First-principles data

Within optB88-vdW, MnCoNi2 (F-43m) is found to have a magnetic moment of 1.51 μB/atom.